{"formula": "MnPtNi6", "sg": "Fm-3m", "xc": "DFT (PBEsol)", "density of states within about 0.2 eV of the Fermi level [states/eV per atom]": 1.178, "spin polarisation near the Fermi level [%]": -45.41, "largest spin moment on one atom [μB]": 3.444}
{"formula": "CoPtCu2", "sg": "P4mm", "xc": "MACE-MPA-0 (machine-learned potential)", "bulk modulus [GPa]": 164}
{"formula": "delta-NW", "case": "-1.5% (0001) biaxial strain", "lab value": "unstrained NW (delta, hexagonal, P-6m2): a = 2.893, c = 2.826 Å; unstrained NW (hexagonal, P-6m2): density = 15940 kg/m³", "xc": "DFT (PBEsol)", "lattice constant a [Å]": 2.804, "lattice constant c [Å]": 2.915, "density [g/cm³]": 16.55, "mean distance to the nearest neighbour [Å]": 2.178, "shortest distance from W to its first shell of neighbours [Å]": 2.178, "longest distance from W to its first shell of neighbours [Å]": 2.178}
{"formula": "IMgPZn", "sg": "P3m1", "case": "+1.6% (0001) biaxial strain", "xc": "hybrid DFT (HSE06)", "calculated smallest direct gap [eV]": 1.665}
{"formula": "CN4Si2", "sg": "Aea2", "xc": "GFN1-xTB (tight binding)", "electron effective mass [m_e]": 1.60}
{"formula": "B3N4Sc", "sg": "Imm2", "case": "in the unit cell of AlB3N4", "xc": "PBE+D3(BJ)", "mean distance to the nearest neighbour [Å]": 1.530, "mean distance from the Sc site to its 3 nearest neighbours [Å]": 1.960}
{"formula": "KCdBi", "sg": "P4/nmm", "xc": "DFT-LDA", "lowest optical phonon at the zone centre (negative if imaginary) [cm⁻¹]": 24.63}
{"formula": "spinel ZnGa2O4", "sg": "Fd-3m", "xc": "DFT (PBEsol)", "volume [Å³/atom]": 10.4}
{"formula": "Hf5Nb3C8", "sg": "P4/mmm", "case": "P4/mmm order with 17% unlike pairs", "xc": "SevenNet-l3i5 (machine-learned potential)", "volume [Å³/atom]": 12.1}
{"formula": "F2Fe", "sg": "P4_2/mnm", "lab value": "ordered moment = 4 μB (for Fe, 23 K)", "xc": "DFT-LDA", "remark": "not the ground state", "density of states within about 0.2 eV of the Fermi level [states/eV per atom]": 0.562, "spin polarisation near the Fermi level [%]": -100, "largest spin moment on one atom [μB]": 3.792}
{"formula": "PbZnHgTe3", "sg": "Imm2", "xc": "HSE06@PBE", "calculated smallest direct gap [eV]": 1.350}
{"formula": "AlGaNP", "sg": "Pmm2", "xc": "DFT (PBEsol)", "remark": "doubtful", "density of states within about 0.2 eV of the Fermi level [states/eV per atom]": 0.049}